| formula | symmetry | case | method | remark | result |
|---|---|---|---|---|---|
| Ga3B2P5 | R3m | Zn substituting for Ga (site 3 of 3), 1 in 9 | r2SCAN+rVV10 | doubtful | net spin magnetization integrated over the cell 0.234 μ_B; highest spin moment of any atom 0.037 μ_B |
| Ca1 Ir1 Y1 | - | film with its surfaces parallel to the (110) planes, approx. thickness 7 Å, Sr instead of the outermost Ca | LDA | - | calculated E_gap 0.00 eV |